First-principles data

crystal, system, theory, remark, result
"Si(100)-(2×1), with one H on each dimer atom", "reaction Si-H* + MoOCl4 → Si-MoOCl3* + HCl (ligand exchange on a hydrogen-ended surface), 1.18 nm² cell", transition-state theory on r²SCAN+rVV10, not checked against measurements; a higher saddle may lie on the way; the path was followed in a higher electronic state, "log10 of the rate of crossing the barrier in s⁻¹ (from the gas at 1 Torr, per free site, 100 °C) -3.8; log10 of the rate of crossing the barrier in s⁻¹ (from the gas at 1 Torr, per free site, 200 °C) -2.8; log10 of the rate of crossing the barrier in s⁻¹ (from the gas at 1 Torr, per free site, 300 °C) -2.2; log10 of the rate of crossing the barrier in s⁻¹ (from the gas at 1 Torr, per free site, 400 °C) -1.7"
(0001)-oriented α-quartz (SiO2) with 9.7 × 10¹⁴ geminal surface hydroxyls per cm², "etch step (*O)Si(OH)3 + H2O(g) → *OH + Si(OH)4(g) (H2O breaking the last Si-O back bond, with a neighbouring group of the surface as the proton's relay; once the site has reacted with 1 H2O), cell area 1.44 nm²", transition-state theory on HSE06-D3(BJ)//r²SCAN+rVV10 with a ωB97M-V cluster correction, r2SCAN+rVV10 missed its lab check on barriers; a higher saddle may lie on the way, "log10 of the rate of crossing the barrier in s⁻¹ (from the gas at 1 Torr, per free site, 25 °C) -20.7; log10 of the rate of crossing the barrier in s⁻¹ (from the gas at 1 Torr, per free site, 250 °C) -11.4; log10 of the rate of crossing the barrier in s⁻¹ (from the gas at 1 Torr, per free site, 600 °C) -6.4; log10 of the rate constant of crossing the barrier in s⁻¹ (from the adsorbed state, 25 °C) -18.9; log10 of the rate constant of crossing the barrier in s⁻¹ (from the adsorbed state, 250 °C) -5.8; log10 of the rate constant of crossing the barrier in s⁻¹ (from the adsorbed state, 600 °C) 1.2"
"Si0.5Ge0.5(100)-(2×1) surface, each dimer atom capped by one H", "etch step Cl2(g) → Cl (on a further Ge) + Cl (on a further Si), with the surface's Ge-Si parted (the first reaction of Cl2 near the Ge-Si dimer bond of (*Si)2(*SiH)GeH), initial first coordination shell of one Ge: H at 1.54 Å and Si at 2.40, 2.41, 2.44 Å, in-plane cell area 1.22 nm²", transition-state theory on RPBE//r²SCAN+rVV10, r2SCAN+rVV10 missed its lab check on barriers; another bond may react more easily; one random arrangement of the alloy, "log10 of the rate of crossing the barrier in s⁻¹ (from the gas at 1 Torr, per free site, 25 °C) -6.0; log10 of the rate of crossing the barrier in s⁻¹ (from the gas at 1 Torr, per free site, 250 °C) -2.4; log10 of the rate of crossing the barrier in s⁻¹ (from the gas at 1 Torr, per free site, 600 °C) -0.3"
bare Si(001)-2×1 surface with one As atom occupying the closest equivalent top-layer position that has no bond to the site, "reaction Si2H6(g) → Si2H5* + H* (dissociative adsorption) at the two atoms of one dimer (bare Si and bare Si), 2.36 nm² supercell", transition-state theory on HSE06-D3(BJ)//r²SCAN+rVV10, r2SCAN+rVV10 missed its lab check on barriers, "log10 of the rate of crossing the barrier in s⁻¹ (from the gas at 1 Torr, per free site, 600 °C) 4.2; log10 of the rate of crossing the barrier in s⁻¹ (from the gas at 1 Torr, per free site, 800 °C) 3.7; log10 of the rate of crossing the barrier in s⁻¹ (from the gas at 1 Torr, per free site, 1000 °C) 3.4; log10 of the rate constant of crossing the barrier in s⁻¹ (from the adsorbed state, 400 °C) 10.2; log10 of the rate constant of crossing the barrier in s⁻¹ (from the adsorbed state, 600 °C) 10.5; log10 of the rate constant of crossing the barrier in s⁻¹ (from the adsorbed state, 800 °C) 10.7"
H-terminated Ge(111), "reaction SnCl4(g) + H* → SnCl3* + HCl(g) (exchange with a surface group; the two bonds swap partners) at a surface Ge atom, 1.25 nm² supercell", transition-state theory on RPBE//r²SCAN+rVV10, not checked against measurements; a lower path may exist, "log10 of the rate of crossing the barrier in s⁻¹ (from the gas at 1 Torr, per free site, 300 °C) -15.3; log10 of the rate of crossing the barrier in s⁻¹ (from the gas at 1 Torr, per free site, 400 °C) -12.7; log10 of the rate of crossing the barrier in s⁻¹ (from the gas at 1 Torr, per free site, 500 °C) -10.7"
β-Si3N4(0001) with NH2 and NH coverages of 6.0 and 6.0 nm⁻², "etch step (*N)2(*NH)SiF + H2S(g) → (*N)2SiF(SH)···*NH2 (H2S adding across the Si-N back bond (to *NH)), cell area 1.50 nm²", transition-state theory on rev-vdW-DF2//r²SCAN+rVV10, r2SCAN+rVV10 missed its lab check on barriers, "log10 of the rate of crossing the barrier in s⁻¹ (from the gas at 1 Torr, per free site, 25 °C) -17.8; log10 of the rate of crossing the barrier in s⁻¹ (from the gas at 1 Torr, per free site, 250 °C) -9.6; log10 of the rate of crossing the barrier in s⁻¹ (from the gas at 1 Torr, per free site, 600 °C) -5.0; log10 of the rate constant of crossing the barrier in s⁻¹ (from the adsorbed state, 25 °C) -12.2; log10 of the rate constant of crossing the barrier in s⁻¹ (from the adsorbed state, 250 °C) -2.4; log10 of the rate constant of crossing the barrier in s⁻¹ (from the adsorbed state, 600 °C) 2.8"
"fluorinated monoclinic HfO2(-111), with 18.3 F per nm²", "etch step *HfF4 + HCl(g) → *HfF4-Cl + H (on 1 O) (HCl splitting its H-Cl bond), at a site where one Hf atom starts bonded to O at 1.96, O at 1.98, O at 2.22, F at 2.01, F at 2.05, F at 2.14, F at 2.34 Å, 1.31 nm² cell", transition-state theory on HSE06-D3(BJ)//r²SCAN+rVV10, "not checked against measurements; the surface is metastable, as it has a lower form", "log10 of the rate of crossing the barrier in s⁻¹ (from the gas at 1 Torr, per free site, 25 °C) -10.4; log10 of the rate of crossing the barrier in s⁻¹ (from the gas at 1 Torr, per free site, 250 °C) -5.1; log10 of the rate of crossing the barrier in s⁻¹ (from the gas at 1 Torr, per free site, 600 °C) -2.1; log10 of the rate constant of crossing the barrier in s⁻¹ (from the adsorbed state, 25 °C) -6.8; log10 of the rate constant of crossing the barrier in s⁻¹ (from the adsorbed state, 250 °C) 1.3; log10 of the rate constant of crossing the barrier in s⁻¹ (from the adsorbed state, 600 °C) 5.6"
H-covered Si(001)-(2×1) whose reaction site has one C atom directly underneath, "reaction SiH4(g) + H* → SiH3* + H2(g) (exchange with a surface group; the molecule's Si atom gives one of its own H atoms to the leaving group, and takes the surface's) at a surface Si atom, 2.36 nm² supercell", transition-state theory on r²SCAN+rVV10, not checked against measurements, "log10 of the rate of crossing the barrier in s⁻¹ (from the gas at 1 Torr, per free site, 400 °C) -11.2; log10 of the rate of crossing the barrier in s⁻¹ (from the gas at 1 Torr, per free site, 600 °C) -7.4; log10 of the rate of crossing the barrier in s⁻¹ (from the gas at 1 Torr, per free site, 800 °C) -4.9; log10 of the rate of crossing the barrier in s⁻¹ (from the gas at 1 Torr, per free site, 1000 °C) -3.2"
"H-precovered GaN(0001), reaction site excepted", "reaction NH3(g) + CH3* → NH2* + CH4(g) (exchange with a surface group; the molecule's H atom bonds to the surface group's C atom, and the rest of the molecule stays on the surface) at a surface In atom next to Ga, H on 3 of every 4 surface atoms, including a neighbouring Ga, 1.05 nm² slab cell", transition-state theory on ωB97M-V//r²SCAN+rVV10, not checked against measurements, "log10 of the rate of crossing the barrier in s⁻¹ (from the gas at 1 Torr, per free site, 700 °C) 3.1; log10 of the rate of crossing the barrier in s⁻¹ (from the gas at 1 Torr, per free site, 900 °C) 2.9; log10 of the rate of crossing the barrier in s⁻¹ (from the gas at 1 Torr, per free site, 1100 °C) 2.8; log10 of the rate constant of crossing the barrier in s⁻¹ (from the adsorbed state, 700 °C) 5.0; log10 of the rate constant of crossing the barrier in s⁻¹ (from the adsorbed state, 900 °C) 6.3; log10 of the rate constant of crossing the barrier in s⁻¹ (from the adsorbed state, 1100 °C) 7.3"
otherwise H-covered Si(001)-2×1, "reaction Si2H6(g) → SiH3* + SiH3* (dissociative adsorption; SiH3 goes to the Si atom and SiH3 to the Sn atom) at the two atoms of one dimer (bare Si and bare Sn), 2.36 nm² cell", transition-state theory on HSE06-D3(BJ)//r²SCAN+rVV10 with a ωB97M-V cluster correction, r2SCAN+rVV10 missed its lab check on barriers; one fragment hasn't reached its own site, "log10 of the rate of crossing the barrier in s⁻¹ (from the gas at 1 Torr, per free site, 400 °C) 2.4; log10 of the rate of crossing the barrier in s⁻¹ (from the gas at 1 Torr, per free site, 600 °C) 2.3; log10 of the rate of crossing the barrier in s⁻¹ (from the gas at 1 Torr, per free site, 800 °C) 2.2; log10 of the rate of crossing the barrier in s⁻¹ (from the gas at 1 Torr, per free site, 1000 °C) 2.2; log10 of the rate constant of crossing the barrier in s⁻¹ (from the adsorbed state, 400 °C) 8.8; log10 of the rate constant of crossing the barrier in s⁻¹ (from the adsorbed state, 600 °C) 9.5"
amorphous InGaZnO4 surface with an OH density of 6.9 nm⁻², "reaction O-GaEt2* + H2O → O-GaEt(OH)* + C2H6 (co-reactant's ligand exchange; following O-H* + GaEt3 → O-GaEt2* + C2H6; the grafted Ga is bonded to two O of the surface), 1.16 nm² supercell", transition-state theory on ωB97M-V//r²SCAN+rVV10, r2SCAN+rVV10 missed its lab check on barriers; a lower path may exist; one patch of a glass that a learned potential made, "log10 of the rate of crossing the barrier in s⁻¹ (from the gas at 1 Torr, per free site, 100 °C) -6.5; log10 of the rate of crossing the barrier in s⁻¹ (from the gas at 1 Torr, per free site, 200 °C) -4.8; log10 of the rate of crossing the barrier in s⁻¹ (from the gas at 1 Torr, per free site, 300 °C) -3.7; log10 of the rate of crossing the barrier in s⁻¹ (from the gas at 1 Torr, per free site, 400 °C) -2.9"
InF3 surface with (01-12) orientation, "ligand transfer F* + BCl3 → Cl* + BFCl2, which hands Cl to a top In atom (originally bonded to 6 F; already with 1 Cl in place of as many F), 1.17 nm² supercell", transition-state theory on rev-vdW-DF2//r²SCAN+rVV10, r2SCAN+rVV10 missed its lab check on barriers, "log10 of the rate of crossing the barrier in s⁻¹ (from the gas at 1 Torr, per free site, 250 °C) 0.2; log10 of the rate of crossing the barrier in s⁻¹ (from the gas at 1 Torr, per free site, 350 °C) 0.4; log10 of the rate constant of crossing the barrier in s⁻¹ (from the adsorbed state, 150 °C) 1.2; log10 of the rate constant of crossing the barrier in s⁻¹ (from the adsorbed state, 250 °C) 3.4; log10 of the rate constant of crossing the barrier in s⁻¹ (from the adsorbed state, 350 °C) 4.9"